Computed values

r²SCAN predicts that tantalum niobium phosphide (Ta2Nb3P5) (No. 12) has a mean distance from the P site to its 6 nearest neighbours of 2.549 Å.
SCAN predicts that the Ru-Pt-Ni-Al compound Ru4Pt2NiAl7 (No. 99) has a density of states within about 0.4 eV of the Fermi level of 0.413 states/eV per atom.
r²SCAN gives lithium aluminum titanium oxide (LiAlTi2O6) (No. 25) (external pressure of 3 GPa) (remark: doubtful) a mean electron mass of 2.33 electron masses.
GGA-PBE gives In3As2Sb (No. 6) a lowest optical phonon at the zone centre (negative if imaginary) of 32.43 cm⁻¹.
PET-OMAD-S (machine-learned potential) predicts that zirconium tin oxide (ZrSnO4) (No. 115) has a volume of 11 Å³ per atom.
r²SCAN predicts that a two-dimensional crystal of Ge5SnO6 has a hole mass (harmonic mean over directions) of 1.799 m_e.
PBE+D3(BJ) predicts that VSbCl (P3m1) (remark: not the ground state; doubtful) has a density of states within about 0.2 eV of the Fermi level of 0.438 states/eV per atom and a spin polarisation near the Fermi level of -14.68 %.
GGA-PBE gives the Ta-Cu compound TaCu (No. 12) (+2% biaxial strain in (010), no Poisson relaxation) a mean distance to the nearest neighbour of 2.558 Å, a shortest distance from Cu to its first shell of neighbours of 2.420 Å and a longest distance from Cu to its first shell of neighbours of 3.253 Å.
MACE-MPA-0 (machine-learned potential) predicts that the Fe-Co-Ni compound Fe5Co4Ni (No. 123) has a shear modulus (Hill average) of 92.58 GPa, a Young's modulus (Hill average) of 240.3 GPa, an elastic constant C11 of 269.9 GPa, an elastic constant C12 of 166.0 GPa, an elastic constant C13 of 163.7 GPa and an elastic constant C33 of 259.0 GPa.
HSE gives Mg2HgSeTe2 (No. 119) a theoretical band gap of 1.6 eV.
PET-OMat-S (machine-learned potential) predicts that the Ag-Cu-Ni-In compound Ag3Cu2NiIn2 (No. 38) has a shear modulus (Hill average) of 26.84 GPa, a Young's modulus (Hill average) of 73.71 GPa, a Poisson's ratio (Hill average) of 0.373, a longitudinal speed of sound in a polycrystal of 3.765 km/s, a transverse speed of sound in a polycrystal of 1.695 km/s and an elastic Debye temperature of 223.9 K.
GGA-PBEsol predicts that indium thallium gallium selenide (InTl2GaSe4) (No. 10) (under biaxial strain of +1.5% in the (001) plane) has a longest distance from In to its first shell of neighbours of 2.778 Å and a strain normal to the (001) plane of -1.129 %.
SevenNet-0 (machine-learned potential) gives the Mg-Hf-Nb compound MgHf2Nb (No. 25) a shear modulus (Hill average) of 17.72 GPa and a Young's modulus (Hill average) of 49.92 GPa.
LAK predicts that barium strontium titanium oxide (BaSr2Ti3O9) (No. 123) (remark: doubtful) has a hole mass (harmonic mean over directions) of 1.216 m_e.
HSE gives YCd4AsO4 (P4/mmm) a theoretical band gap of 0.6 eV.
GGA-PBEsol gives Cd6SSe5 (P3m1) a volume of 28 Å³ per atom.